Simulation summary

Task: estimate the HSE06 result for C on Si's site with added H near the SiO₂/4H-SiC(11-20) interface (4H-SiC side, 0.9 Å from interface no. 1) (remark: one site in one model; its depth differs with its charge).
Answer: net spin moment (charge state 0) 1 μB and largest Hirshfeld spin of one atom, on C (charge state 0) 0.57 μB